Relaxed structures from a DFT study of interstitial Li at the perfect basal screw dislocation in AlN (P63mc)

They can include metastable forms and reference structures, such as a clean host or a free molecule. Learned potentials proposed many of the starting structures, and made any amorphous part.

The defect in the perfect supercell (Al288LiN288, net moment 1 μB), relaxed in r2SCAN:
577
Lattice="16.144 -14.9349 0 16.144 14.9349 0 0 0 12.4276" pbc="T T T"
N 17.939 -13.034 0.001
Al 14.346 -12.45 0.001
N 14.348 -10.554 0.001
N 19.733 -10.555 0.001
Al 12.553 -9.968 0.001
Al 17.938 -9.967 0.001
N 12.555 -8.07 0.001
N 17.938 -8.069 0.001
N 23.317 -8.073 0.001
Al 8.965 -7.483 0.001
Al 14.348 -7.481 0.001
Al 19.732 -7.481 0.001
N 8.965 -5.583 0.001
N 14.349 -5.583 0.001
N 19.731 -5.583 0.001
N 25.107 -5.585 0
Al 7.169 -4.996 0.001
Al 12.555 -4.995 0.001
Al 17.937 -4.995 0.001
Al 23.316 -4.996 0.001
N 7.171 -3.095 0.001
N 12.555 -3.096 0.001
N 17.937 -3.097 0.001
N 23.315 -3.096 0
N 28.665 -3.097 0
Al 3.58 -2.504 0
Al 8.966 -2.507 0
Al 14.349 -2.508 0
Al 19.731 -2.509 0
Al 25.106 -2.506 0
N 3.589 -0.598 0.001
N 8.966 -0.608 0.001
N 14.349 -0.61 0.001
N 19.732 -0.61 0.001
N 25.111 -0.605 0
N 30.476 -0.555 0.001
Al 1.804 0.008 0.001
Al 7.174 -0.017 0.001
Al 12.555 -0.021 0.001
Al 17.938 -0.023 0.001
Al 23.317 -0.018 0.001
Al 28.676 0.015 0.001
N 7.173 1.883 0.001
N 12.553 1.878 0.001
N 17.938 1.875 0.001
N 23.318 1.882 0.001
N 28.692 1.903 0.001
Al 3.591 2.482 0.001
Al 8.968 2.47 0.001
Al 14.348 2.462 0.001
Al 19.733 2.464 0.001
Al 25.11 2.474 0.001
N 8.968 4.37 0.001
N 14.346 4.359 0.001
N 19.734 4.361 0.001
N 25.112 4.374 0.001
Al 12.546 4.94 0.001
Al 17.939 4.943 0.001
Al 7.176 4.963 0.001
Al 23.317 4.962 0.001
N 12.532 6.828 0.001
N 17.938 6.836 0
N 23.317 6.861 0.001
Al 8.967 7.449 0
Al 14.328 7.404 0.001
Al 19.723 7.449 0
N 14.269 9.274 0
N 19.707 9.353 0.001
Al 12.53 9.921 0
Al 17.866 9.887 0
Li 16.142 11.427 0
N 17.914 11.884 0.001
Al 14.245 12.518 0
Al 15.281 9.887 1.494
N 15.257 11.883 1.535
N 15.246 -13.035 1.555
Al 17.041 -12.45 1.556
N 11.657 -10.555 1.556
N 17.04 -10.553 1.555
Al 15.246 -9.967 1.555
Al 20.63 -9.968 1.554
N 9.864 -8.071 1.554
N 15.246 -8.069 1.554
N 20.628 -8.07 1.554
Al 11.657 -7.482 1.554
Al 17.04 -7.481 1.554
Al 22.422 -7.483 1.554
N 6.271 -5.583 1.552
N 11.657 -5.583 1.554
N 17.04 -5.583 1.554
N 22.421 -5.584 1.555
Al 9.863 -4.995 1.553
Al 15.246 -4.995 1.554
Al 20.627 -4.995 1.554
Al 26 -4.997 1.557
N 4.476 -3.093 1.554
N 9.864 -3.096 1.553
N 15.246 -3.096 1.554
N 20.627 -3.096 1.554
N 25.998 -3.095 1.556
Al 6.275 -2.507 1.553
Al 11.658 -2.508 1.554
Al 17.04 -2.509 1.554
Al 22.42 -2.508 1.555
Al 27.784 -2.504 1.562
N 0.905 -0.554 1.569
N 6.277 -0.606 1.555
N 11.658 -0.609 1.554
N 17.04 -0.61 1.554
N 22.422 -0.609 1.554
N 27.799 -0.601 1.554
Al 4.487 -0.011 1.555
Al 9.864 -0.019 1.554
Al 15.246 -0.022 1.554
Al 20.628 -0.022 1.554
Al 26.003 -0.014 1.556
Al 31.385 0.007 1.563
N 4.484 1.889 1.555
N 9.863 1.879 1.554
N 15.246 1.876 1.555
N 20.63 1.876 1.554
N 26.007 1.885 1.554
Al 6.28 2.475 1.554
Al 11.657 2.465 1.556
Al 17.041 2.462 1.555
Al 22.421 2.47 1.554
Al 27.797 2.483 1.558
N 6.278 4.374 1.554
N 11.655 4.361 1.559
N 17.042 4.359 1.557
N 22.422 4.37 1.554
Al 15.246 4.944 1.556
Al 9.865 4.959 1.555
Al 20.627 4.957 1.554
Al 26.006 4.965 1.554
N 15.246 6.838 1.555
N 9.86 6.858 1.556
N 20.626 6.858 1.553
Al 11.655 7.444 1.553
Al 17.051 7.403 1.572
Al 22.417 7.45 1.554
N 11.642 9.347 1.56
N 17.08 9.273 1.623
Al 20.614 9.935 1.55
Al 17.092 12.519 1.643
N 17.941 -13.03 3.114
Al 14.347 -12.453 3.11
N 14.349 -10.556 3.109
N 19.733 -10.554 3.108
Al 12.554 -9.968 3.109
Al 17.938 -9.967 3.108
N 12.555 -8.07 3.108
N 17.937 -8.069 3.108
N 23.318 -8.073 3.108
Al 8.967 -7.484 3.107
Al 14.349 -7.481 3.108
Al 19.732 -7.482 3.108
N 8.967 -5.584 3.107
N 14.349 -5.583 3.107
N 19.731 -5.583 3.108
N 25.108 -5.585 3.111
Al 7.172 -4.996 3.105
Al 12.555 -4.995 3.107
Al 17.937 -4.995 3.108
Al 23.317 -4.996 3.109
N 7.174 -3.095 3.106
N 12.555 -3.096 3.107
N 17.937 -3.097 3.108
N 23.316 -3.096 3.109
N 28.704 -3.093 3.101
Al 3.604 -2.503 3.118
Al 8.968 -2.507 3.107
Al 14.349 -2.508 3.107
Al 19.731 -2.508 3.108
Al 25.108 -2.506 3.111
N 3.589 -0.6 3.111
N 8.968 -0.607 3.108
N 14.349 -0.61 3.108
N 19.732 -0.61 3.108
N 25.111 -0.606 3.109
N 30.493 -0.599 3.109
Al 1.806 0.017 3.126
Al 7.176 -0.016 3.107
Al 12.555 -0.021 3.108
Al 17.937 -0.022 3.108
Al 23.317 -0.018 3.108
Al 28.698 -0.012 3.109
N 7.174 1.884 3.108
N 12.555 1.877 3.109
N 17.938 1.876 3.109
N 23.319 1.881 3.108
N 28.699 1.888 3.107
Al 3.593 2.485 3.11
Al 8.969 2.472 3.108
Al 14.349 2.465 3.109
Al 19.734 2.463 3.108
Al 25.11 2.473 3.109
N 8.967 4.371 3.109
N 14.348 4.362 3.111
N 19.738 4.359 3.108
N 25.112 4.372 3.108
Al 17.942 4.938 3.115
Al 7.176 4.963 3.108
Al 12.557 4.958 3.107
Al 23.317 4.961 3.107
N 17.95 6.826 3.126
N 12.558 6.859 3.106
N 23.318 6.861 3.106
Al 8.968 7.45 3.109
Al 19.732 7.442 3.111
Al 14.354 7.45 3.102
N 19.745 9.346 3.118
N 14.362 9.354 3.088
Al 12.566 9.936 3.098
Al 17.951 9.92 3.126
N 17.955 11.838 3.133
Al 14.353 12.43 3.102
N 15.248 -13.046 4.661
Al 17.039 -12.449 4.665
N 11.659 -10.561 4.661
N 17.039 -10.553 4.662
Al 15.245 -9.967 4.662
Al 20.63 -9.968 4.662
N 9.865 -8.073 4.66
N 15.246 -8.069 4.661
N 20.629 -8.07 4.662
Al 11.658 -7.482 4.661
Al 17.04 -7.481 4.661
Al 22.423 -7.483 4.662
N 6.285 -5.586 4.663
N 11.659 -5.584 4.66
N 17.039 -5.583 4.661
N 22.421 -5.584 4.663
Al 9.865 -4.995 4.66
Al 15.246 -4.995 4.661
Al 20.628 -4.995 4.662
Al 26.014 -4.997 4.66
N 4.494 -3.095 4.666
N 9.865 -3.096 4.66
N 15.246 -3.097 4.661
N 20.628 -3.096 4.661
N 26.012 -3.095 4.66
Al 6.286 -2.505 4.663
Al 11.659 -2.507 4.661
Al 17.04 -2.509 4.661
Al 22.421 -2.508 4.662
Al 27.807 -2.508 4.66
N 0.899 -0.6 4.662
N 6.281 -0.605 4.662
N 11.659 -0.609 4.661
N 17.04 -0.611 4.661
N 22.422 -0.609 4.662
N 27.804 -0.607 4.661
Al 4.49 -0.012 4.663
Al 9.867 -0.017 4.661
Al 15.246 -0.022 4.662
Al 20.628 -0.021 4.662
Al 26.009 -0.017 4.662
Al 31.39 -0.011 4.663
N 4.486 1.888 4.662
N 9.865 1.882 4.661
N 15.245 1.875 4.662
N 20.63 1.877 4.662
N 26.01 1.883 4.661
Al 6.281 2.475 4.662
Al 11.66 2.471 4.661
Al 17.039 2.462 4.663
Al 22.422 2.47 4.662
Al 27.802 2.474 4.662
N 6.278 4.374 4.662
N 11.659 4.371 4.662
N 17.038 4.358 4.665
N 22.424 4.369 4.662
Al 9.867 4.962 4.661
Al 15.247 4.957 4.661
Al 20.629 4.956 4.662
Al 26.008 4.962 4.661
N 9.868 6.862 4.661
N 15.248 6.859 4.66
N 20.634 6.856 4.663
Al 17.045 7.442 4.662
Al 22.424 7.448 4.662
Al 11.664 7.451 4.659
N 17.046 9.345 4.673
N 11.666 9.352 4.658
Al 15.253 9.934 4.651
Al 20.638 9.937 4.665
N 15.253 11.842 4.656
Al 17.044 12.432 4.675
N 17.939 -13.045 6.214
Al 14.349 -12.458 6.215
N 14.349 -10.559 6.215
N 19.731 -10.558 6.215
Al 12.555 -9.97 6.214
Al 17.938 -9.965 6.214
N 12.555 -8.072 6.214
N 17.938 -8.068 6.214
N 23.321 -8.072 6.214
Al 8.97 -7.485 6.214
Al 14.348 -7.481 6.214
Al 19.732 -7.481 6.214
N 8.973 -5.585 6.214
N 14.348 -5.583 6.214
N 19.73 -5.583 6.214
N 25.117 -5.583 6.215
Al 7.181 -4.996 6.214
Al 12.554 -4.995 6.214
Al 17.936 -4.995 6.214
Al 23.322 -4.996 6.214
N 7.181 -3.095 6.214
N 12.555 -3.096 6.214
N 17.936 -3.097 6.214
N 23.321 -3.096 6.214
N 28.704 -3.095 6.215
Al 3.595 -2.504 6.215
Al 8.973 -2.506 6.214
Al 14.349 -2.508 6.214
Al 19.73 -2.509 6.214
Al 25.115 -2.508 6.215
N 3.589 -0.602 6.215
N 8.97 -0.606 6.214
N 14.348 -0.611 6.214
N 19.731 -0.611 6.214
N 25.114 -0.608 6.215
N 30.496 -0.606 6.215
Al 1.797 -0.009 6.215
Al 7.179 -0.015 6.214
Al 12.556 -0.019 6.214
Al 17.937 -0.023 6.214
Al 23.319 -0.019 6.214
Al 28.701 -0.018 6.215
N 7.176 1.885 6.215
N 12.555 1.88 6.215
N 17.939 1.874 6.215
N 23.32 1.881 6.215
N 28.701 1.883 6.215
Al 3.589 2.479 6.215
Al 8.971 2.473 6.215
Al 14.35 2.469 6.215
Al 19.731 2.466 6.215
Al 25.112 2.472 6.215
N 8.97 4.373 6.214
N 14.349 4.369 6.215
N 19.732 4.365 6.214
N 25.114 4.371 6.215
Al 7.177 4.964 6.214
Al 12.557 4.962 6.214
Al 17.938 4.954 6.214
Al 23.32 4.96 6.214
N 12.558 6.862 6.215
N 17.941 6.853 6.214
N 23.322 6.859 6.214
Al 19.733 7.445 6.214
Al 8.972 7.452 6.214
Al 14.354 7.451 6.215
N 19.738 9.348 6.215
N 14.356 9.353 6.215
Al 12.562 9.938 6.215
Al 17.943 9.935 6.215
N 17.946 11.84 6.215
Al 14.353 12.426 6.215
N 15.248 -13.046 7.768
Al 17.039 -12.449 7.764
N 11.659 -10.561 7.768
N 17.039 -10.553 7.766
Al 15.245 -9.966 7.767
Al 20.63 -9.968 7.767
N 9.865 -8.073 7.769
N 15.246 -8.069 7.768
N 20.629 -8.07 7.767
Al 11.658 -7.482 7.768
Al 17.04 -7.481 7.768
Al 22.423 -7.483 7.767
N 6.286 -5.586 7.766
N 11.659 -5.584 7.768
N 17.039 -5.583 7.768
N 22.421 -5.584 7.766
Al 9.865 -4.995 7.769
Al 15.246 -4.995 7.768
Al 20.628 -4.995 7.767
Al 26.014 -4.997 7.769
N 4.494 -3.095 7.763
N 9.865 -3.096 7.769
N 15.246 -3.097 7.768
N 20.628 -3.096 7.767
N 26.012 -3.095 7.769
Al 6.285 -2.505 7.766
Al 11.659 -2.507 7.768
Al 17.039 -2.509 7.768
Al 22.421 -2.508 7.766
Al 27.807 -2.508 7.769
N 0.899 -0.6 7.767
N 6.281 -0.605 7.767
N 11.659 -0.609 7.768
N 17.04 -0.611 7.768
N 22.422 -0.609 7.767
N 27.804 -0.607 7.768
Al 4.49 -0.012 7.766
Al 9.867 -0.017 7.768
Al 15.246 -0.022 7.767
Al 20.628 -0.021 7.767
Al 26.009 -0.018 7.767
Al 31.39 -0.011 7.766
N 4.486 1.888 7.767
N 9.865 1.882 7.768
N 15.245 1.875 7.767
N 20.63 1.877 7.767
N 26.01 1.882 7.768
Al 6.281 2.475 7.767
Al 11.66 2.471 7.768
Al 17.039 2.463 7.766
Al 22.422 2.47 7.767
Al 27.802 2.474 7.767
N 6.278 4.375 7.767
N 11.659 4.371 7.767
N 17.038 4.359 7.764
N 22.424 4.369 7.767
Al 9.867 4.962 7.768
Al 15.247 4.957 7.768
Al 20.629 4.956 7.767
Al 26.008 4.962 7.768
N 9.868 6.862 7.768
N 15.248 6.859 7.769
N 20.634 6.856 7.766
Al 17.045 7.442 7.767
Al 22.424 7.448 7.767
Al 11.664 7.451 7.769
N 17.046 9.345 7.756
N 11.666 9.353 7.771
Al 15.253 9.935 7.778
Al 20.638 9.937 7.764
N 15.252 11.842 7.773
Al 17.044 12.432 7.754
N 17.941 -13.03 9.315
Al 14.347 -12.453 9.319
N 14.349 -10.556 9.32
N 19.733 -10.554 9.321
Al 12.554 -9.968 9.32
Al 17.938 -9.967 9.32
N 12.555 -8.07 9.321
N 17.937 -8.069 9.321
N 23.318 -8.073 9.32
Al 8.967 -7.484 9.322
Al 14.349 -7.481 9.321
Al 19.732 -7.482 9.321
N 8.967 -5.584 9.322
N 14.349 -5.583 9.322
N 19.731 -5.583 9.321
N 25.108 -5.585 9.318
Al 7.172 -4.997 9.323
Al 12.555 -4.995 9.322
Al 17.937 -4.995 9.321
Al 23.317 -4.996 9.319
N 7.174 -3.095 9.323
N 12.555 -3.096 9.322
N 17.937 -3.097 9.321
N 23.316 -3.096 9.32
N 28.704 -3.093 9.328
Al 3.604 -2.503 9.311
Al 8.968 -2.507 9.322
Al 14.349 -2.509 9.321
Al 19.731 -2.508 9.321
Al 25.108 -2.506 9.318
N 3.589 -0.6 9.318
N 8.968 -0.607 9.321
N 14.349 -0.61 9.321
N 19.732 -0.61 9.321
N 25.111 -0.606 9.32
N 30.493 -0.599 9.32
Al 1.806 0.017 9.303
Al 7.176 -0.016 9.322
Al 12.555 -0.021 9.321
Al 17.937 -0.022 9.321
Al 23.317 -0.018 9.32
Al 28.698 -0.012 9.32
N 7.174 1.884 9.321
N 12.555 1.877 9.32
N 17.938 1.876 9.32
N 23.319 1.881 9.321
N 28.699 1.888 9.322
Al 3.593 2.485 9.32
Al 8.969 2.472 9.321
Al 14.349 2.465 9.32
Al 19.734 2.463 9.321
Al 25.11 2.473 9.32
N 8.967 4.371 9.32
N 14.348 4.362 9.318
N 19.738 4.359 9.32
N 25.112 4.373 9.321
Al 17.942 4.938 9.314
Al 7.176 4.963 9.321
Al 12.557 4.958 9.322
Al 23.317 4.961 9.322
N 17.95 6.826 9.303
N 12.558 6.859 9.323
N 23.318 6.861 9.323
Al 19.732 7.442 9.317
Al 8.968 7.45 9.32
Al 14.354 7.45 9.327
N 19.745 9.346 9.31
N 14.362 9.354 9.34
Al 12.566 9.936 9.331
Al 17.951 9.92 9.302
N 17.956 11.838 9.295
Al 14.354 12.43 9.327
N 17.081 9.273 10.806
Al 17.093 12.519 10.786
N 15.246 -13.035 10.874
Al 17.041 -12.45 10.873
N 11.657 -10.555 10.873
N 17.04 -10.553 10.874
Al 15.246 -9.967 10.874
Al 20.63 -9.967 10.875
N 9.864 -8.071 10.875
N 15.246 -8.069 10.874
N 20.628 -8.07 10.875
Al 11.657 -7.482 10.875
Al 17.04 -7.481 10.875
Al 22.422 -7.483 10.874
N 6.271 -5.583 10.876
N 11.657 -5.583 10.875
N 17.04 -5.583 10.875
N 22.421 -5.584 10.874
Al 9.863 -4.995 10.875
Al 15.246 -4.995 10.875
Al 20.627 -4.995 10.874
Al 26 -4.997 10.871
N 4.477 -3.093 10.875
N 9.864 -3.096 10.875
N 15.246 -3.096 10.875
N 20.627 -3.096 10.874
N 25.999 -3.095 10.872
Al 6.275 -2.507 10.876
Al 11.658 -2.508 10.875
Al 17.04 -2.509 10.874
Al 22.42 -2.508 10.874
Al 27.784 -2.504 10.867
N 0.905 -0.554 10.86
N 6.277 -0.606 10.874
N 11.658 -0.609 10.875
N 17.04 -0.61 10.874
N 22.422 -0.609 10.874
N 27.8 -0.602 10.875
Al 4.487 -0.011 10.874
Al 9.864 -0.019 10.875
Al 15.246 -0.022 10.874
Al 20.628 -0.022 10.875
Al 26.004 -0.014 10.873
Al 31.385 0.007 10.866
N 4.484 1.889 10.874
N 9.863 1.879 10.875
N 15.246 1.876 10.874
N 20.63 1.876 10.875
N 26.008 1.885 10.874
Al 6.28 2.475 10.875
Al 11.657 2.465 10.873
Al 17.041 2.462 10.874
Al 22.421 2.47 10.875
Al 27.798 2.483 10.871
N 6.278 4.374 10.875
N 11.655 4.361 10.87
N 17.042 4.359 10.872
N 22.422 4.37 10.875
Al 15.246 4.944 10.873
Al 9.865 4.959 10.874
Al 20.627 4.957 10.875
Al 26.006 4.965 10.874
N 15.246 6.838 10.874
N 9.86 6.858 10.873
N 20.626 6.858 10.875
Al 11.655 7.444 10.876
Al 17.051 7.403 10.856
Al 22.417 7.45 10.875
N 11.642 9.347 10.869
Al 15.282 9.887 10.935
Al 20.614 9.935 10.878
N 15.257 11.883 10.894
